Calculated properties

r²SCAN+rVV10 gives rock-salt PbSe (space group Fm-3m) a highest phonon frequency at q = 0 for the cell used in the calculation of 82.95 cm^-1.